PbCd4S5 in R3m was studied in DFT-r2SCAN, where its calculated lowest direct band-gap energy E_dir equals 1.703 eV. C9H5N in P-1 (at 2 GPa) was studied in HISS, where its calculated lowest direct band-gap energy E_dir equals 4.141 eV. MnIr2Ga4 in R-3m was studied in DFT-r2SCAN, where its magnetic moment equals 0.49 μ_B/atom. Sc2Te2Se in Immm was studied in DFT-PBEsol, where its elastic Debye temperature θD equals 254.3 K. Within r2SCAN+rVV10, Sn2As2Te5 in P-3m1 ((0001)-plane biaxial strain: -1%) is found to have a calculated lowest direct band-gap energy E_dir of 0.219 eV. cesium tetrafluoroantimonate(III) in C2 was studied in SCAN, where its electron effective mass m* equals 1.29 m₀. magnesium germanide in P4/nmm was studied in optB88-vdW (remark: doubtful: it includes the strain energy of another functional's geometry), where its relative energy vs. the Fm-3m polymorph equals 100.9 meV per atom. Within DFT-r2SCAN, ZnAl2S2TeSe in P1 (at the lattice parameters of ZnGa2S2TeSe) is found to have an electron effective mass m* of 0.28 m₀. Ba2PtNi3 in R-3m was studied in DFT-PBEsol, where its bulk elastic modulus equals 94 GPa. B6As5Sb in Pm was studied in sX-LDA, where its calculated band gap equals 1.20 eV. Hf5ScRh4 in P4/mmm was studied in PET-OMat-S (machine-learned potential), where its lowest ω_opt(Γ) (< 0 if imaginary) equals 36.95 cm⁻¹. Within PET-OMAD-S (machine-learned potential), Ta4Nb5 in I4/mmm is found to have a lowest ω_opt(Γ) (< 0 if imaginary) of 74.64 cm⁻¹. BiAs3Se6 in P2_1/m ((001)-plane biaxial strain: -1.5%) was studied in evGW0@r2SCAN, where its calculated lowest direct band-gap energy E_dir equals 1.258 eV. Within DFT-r2SCAN, PtCuPTe2 in Cmc2_1 is found to have a mean density of states in a window of roughly ±0.2 eV centred on EF of 0.210 states/eV per atom, a G_VRH of 39.20 GPa, a Hill-averaged Young's modulus of 103.7 GPa, a polycrystalline Poisson's ratio ν (Hill average) of 0.322, a polycrystalline P-wave velocity of 4.224 km/s and a S-wave velocity of the polycrystalline material of 2.164 km/s. C6H10Se6 in C2 (pressurized to 6 GPa) was studied in revM06, where its calculated band gap equals 3.17 eV. Ag9Zn2 in C2/m was studied in DFT-r2SCAN, where its atomic volume equals 16.7 Å3/atom. Within LDA (VWN), Pb3Hg3S2Te4 in P4mm is found to have a mean density of states in a window of roughly ±0.4 eV centred on EF of 0.456 states/eV per atom. C3ClN in P2_1/m (pressurized to 3 GPa) was studied in HSE06+BSE, where its lowest direct exciton binding energy equals 1.914 eV and its real part of the complex refractive index at 589 nm with excitonic effects equals 2.104. HfTaTeSSe2 in C2/m ((010)-plane biaxial strain: -1.6%) was studied in r2SCAN+D3(BJ), where its a-axis length equals 12.37 angstrom, its lattice parameter b equals 7.247 angstrom, its length of lattice vector c equals 8.767 angstrom, its D_calc equals 7.855 g cm⁻³, its average nearest-neighbor distance ⟨dNN⟩ equals 2.591 angstrom and its minimum first-shell coordination distance d_min of Te equals 2.794 angstrom. SrBi2NbO6 in R3 was studied in SevenNet-0 (machine-learned potential) (remark: doubtful: it relaxed to a cell whose proportions differ from the given one's by over 8%), where its bulk elastic modulus equals 69 GPa. CoPd7 in Fm-3m was studied in HSE12, where its single-crystal elastic constant C44 equals 81.64 GPa, its max. atomic spin moment ms equals 2.634 μ_B, its polycrystalline Poisson's ratio ν (Hill average) equals 0.340, its polycrystalline P-wave velocity equals 4.692 km/s, its S-wave velocity of the polycrystalline material equals 2.313 km/s and its elastic Debye temperature θD equals 315.0 K. Within PBEsol+DMFT, HfNbS4 in P-3m1 (at the lattice parameters of HfNbSe4) is found to have a long-time d-shell moment in the paramagnet (maximum over sites) of 0.314 μ_B, an instantaneous d-shell moment (maximum over sites) of 1.698 μ_B and a ratio of the quasiparticle effective mass to the band mass of 1.232. RuCo2IrRh2Al6 in Pmm2 was studied in r2SCAN+rVV10, where its atomic volume equals 12.6 Å3/atom. Sc2Pd3ZnSi4 in P-4m2 was studied in DFT-r2SCAN (remark: without LO-TO splitting), where its highest-frequency Γ mode without LO–TO splitting equals 396 cm⁻¹.